With HSE06 on r²SCAN geometries, we obtain for an O atom (bonded to 2 Ga and 1 Zn; 2.63 Å from the defect) at interstitial H (charge +1; as a hydroxyl; nearest metals Ga at 2.3 Å, Zn at 2.5 Å, Zn at 2.6 Å, Ga at 2.6 Å and Zn at 2.8 Å) in amorphous InGaZnO4 quenched at 270 K/ps (remark: such values missed their lab check; a learned potential made the glass; includes a lasting rearrangement of the glass) an oxygen-17 quadrupolar coupling C_Q of 4.91 MHz.

Calculations on an O atom (bonded to 4 In at 2.11 to 2.24 Å) in a-InGaZnO (In:Ga:Zn = 10:1:1) (pristine, quenched model 2) with HSE06 on r²SCAN geometries (remark: such values missed their lab check; a learned potential made the glass) yield an oxygen-17 quadrupolar coupling C_Q of 1.63 MHz.